Compound & System & Functional & Remark & Activation energy for migration of interstitial B along [010] [eV] & Activation energy for migration of interstitial B along [1̄00] [eV] \\
\hline
B diffusion along the coincidence interface of Mo(001) with TiN(001) & 8:9 surface unit cells, twist angle 45°, in-plane strain in TiN of -0.7% and -0.7% & RPBE & the same calculation in r2SCAN missed its lab check; an idealized interface & 1.45 & 1.45 \\